Within GFN1-xTB (tight binding), Ge7Si3 (space group R3m) (-1.5% biaxial strain in the (0001) plane) (remark: doubtful: the gap is so narrow that the bands may be crossed or inverted) is found to have a theoretical smallest direct gap of 0.119 eV.